Calculated properties

Ca2In3GaTe8 (space group Pm) (+2.4% biaxial strain in the (010) plane) was studied in r²SCAN, where its strain energy equals 7.418 meV per atom and its average in-plane stress (tensile positive) equals 1.376 GPa.

Within GGA-PBEsol, WPtGe (space group P4/nmm) is found to have an average DOS within approximately ±0.2 eV of the Fermi level of 0.646 states/eV per atom, a polycrystalline shear modulus in the Voigt-Reuss-Hill approximation of 57.31 GPa, an E_Hill of 154.0 GPa, a second-order elastic constant C11 of 321.5 GPa, a second-order elastic constant C12 of 110.4 GPa and a second-order elastic constant C13 of 109.0 GPa.

CaAu₂In (space group I4/mmm) was studied in HSE (remark: doubtful: the cells may differ in a second way, such as a distortion that only some of them made, so their differences needn't come from the stated change), where its Γ-point frequency of the computational cell's topmost phonon branch equals 205.4 cm-1.

WMn₂Si (space group Fm-3m) was studied in N12-SX, where its calculated VBM–CBM gap equals 0.00 eV.

AlSiCN (space group P3m1) (-2.4% uniaxial strain along [11-20]) was studied in DFT-LDA, where its atomic volume equals 10.1 A^3/atom.

Ca3Ga3Ge2SbO14 (space group P321) was studied in TPSS (remark: doubtful: it includes the strain energy of another functional's geometry), where its ΔE_f equals -2.18 eV/atom.

RaBi₂O₆ (space group P-31m) was studied in r²SCAN+D3(BJ) (remark: without LO-TO splitting), where its highest Γ-point phonon frequency equals 577 cm-1.

Within DFT-LDA, Al₄As₃Sb (space group R3m) (remark: without LO-TO splitting) is found to have a highest Γ-point phonon frequency of 383 cm-1.

RbHgBiCl₆ (space group P312) was studied in MACE-MPA-0 (machine-learned potential), where its second-order elastic constant C44 equals 3.44 GPa, its Γ-point frequency of the computational cell's topmost phonon branch equals 239.9 cm-1, its Hill-averaged Poisson ratio equals 0.338, its v_L (polycrystal) equals 2.073 km/s, its transverse wave speed c_T in a polycrystalline solid equals 1.026 km/s and its elastic Debye temperature θ_D equals 103.9 K.

Within r²SCAN, Y₄FeRuNi₂ (space group I4/mmm) is found to have an average DOS within approximately ±0.2 eV of the Fermi level of 0.396 states/eV per atom.

Within r²SCAN, Au₄Sn₂Se₃STe₂ (space group P1) is found to have an atomic volume of 29.1 A^3/atom.

Mg₃Zn₂Sn (space group P4/mmm) was studied in WC, where its atomic volume equals 19.3 A^3/atom.

Within HSEsol, HfSeHI (space group Cm) is found to have a calculated VBM–CBM gap of 2.43 eV.

Within HSE, BaIr (space group R-3m) (at 6 GPa) is found to have an average DOS within approximately ±0.2 eV of the Fermi level of 0.439 states/eV per atom and a maximum atom-resolved spin moment of 0.085 Bohr magnetons.

Within HISS, T′-lanthanum cuprate (biaxial ε_∥ = +1%, (110) plane) is found to have a calculated VBM–CBM gap of 0.00 eV.

MnHgCl2 (space group C2/m) was studied in DFT-LDA, where its maximum atom-resolved spin moment equals 4.220 Bohr magnetons.